P63/mmc TiSe(10-10) on P-62m Pd2Si(10-10) / r²SCAN+rVV10 / work of separation 2.11 J/m² / shortest distance across 2.53 Å / contact potential -0.751 eV
F-43m CuI(111)A on P-3m1 CaCd2As2(0001) / r²SCAN+rVV10 / work of separation 0.898 J/m² / shortest distance across 2.39 Å / interface dipole 0.760 eV
Co2Al9(101) on Ti(0001), lattice match 2 / r²SCAN+rVV10 / work of separation 3.92 J/m² / shortest distance across 2.08 Å / contact potential -0.413 eV
W5Si3(101) on NdCd(111) / r²SCAN+rVV10 / work of separation 3.12 J/m² / shortest distance across 2.74 Å / contact potential 2.08 eV
Au(001) deposited on Al2O3(11−20) (corundum type) / r²SCAN+rVV10 (remark: this method failed a lab check: a work of adhesion's change between two substrates) / work of separation 0.800 J/m² / work of adhesion (at most twice the metal's surface energy) 0.801 J/m² / contact angle 115 degrees; vs experimental value: Au on Al2O3: work of adhesion = 0.53 J/m² (polycrystal, solid metal, sintered at 1000 C in air)
KAuO2(011) on Si(110) / r²SCAN+rVV10 / work of separation 2.61 J/m² / shortest distance across 1.64 Å / interface dipole -1.05 eV
Tm(0001) on TiC(100) / r²SCAN+rVV10 / work of separation 3.11 J/m² / shortest distance across 2.37 Å / contact potential -1.16 eV
WB2(0001) on MgTe(10-10), lattice match 3 / r²SCAN+rVV10 (remark: this method failed a lab check: work of separation) / work of separation 1.64 J/m²
Cu(111) on NiS(11-20) / r²SCAN+rVV10 / work of separation 1.98 J/m² / shortest distance across 2.29 Å
InSe(0001) (P-6m2) on MnTe(0001) / r²SCAN+rVV10 / work of separation 0.182 J/m² / shortest distance across 3.99 Å / interface dipole 0.115 eV
Pnnm FeAs2(010) on R-3c Ga2O3(0001) / r²SCAN+rVV10 / work of separation 0.587 J/m² / shortest distance across 2.52 Å / interface dipole -0.644 eV
Fd-3m YNi2(110) on I4/mmm Ba2SnO4(001) / r²SCAN+rVV10 (remark: this method failed a lab check: work of separation) / work of separation 1.47 J/m²